Calculated properties

- Al2MgO4 spinel, P = 4.5 GPa: DFT (PBEsol) lowest optical phonon at the zone centre (negative if imaginary) 254.8 cm⁻¹, mean lattice thermal conductivity at 300 K 39.55 W/(m K), mean lattice thermal conductivity at 300 K with a single isotope of each element 40.07 W/(m K); vs lab value: Al2MgO4 (spinel, Fd-3m) at ambient pressure: thermal conductivity = 0.15 W/(cm K) (single crystal, 298 K)